Computed values

Crystal & System & Theory & Remark & Offset of the solid's Fermi-referenced Ta 4f binding energy from the vacuum-referenced Ta 4f ionization energy of gaseous TaF5 [eV] & E_B(Ta 4f) − mean E_B(Ta 4f, electrode interior) [eV] \\
\hline
a-Al2O3 between two TaN(001) contacts & Ta atom (bonded to 1 O at 2.15 Å and 5 N at 2.23 to 2.82 Å; in the electrode's outer plane) in a stack & r²SCAN ΔSCF & atoms' shifts narrowly missed their lab check; one small model of the interface; the stack has a lower, rebuilt form & -11.79 & -0.02 \\